formula  space group  method  remark  result  experiment
Pb2InTaO6  R3  r²SCAN  -  net magnetic moment μ 0.00 Bohr magnetons per atom  -
CaCu5-type lanthanum pentanickel  -  PBEsol  -  ρ_calc 8.75 g cm⁻³; DOS at E_F 0.92 per eV per atom  density = 8.3 g/cm³ (CaCu5 type, X-ray density from lattice constants)
rhombohedral CuDyTl₂Se₃  R3m  r²SCAN  4f moments left out  net magnetic moment μ 0.00 Bohr magnetons per atom  -
tetragonal ErOI  P4/nmm  r2SCAN+rVV10  4f moments left out  net magnetic moment μ 0.00 Bohr magnetons per atom  -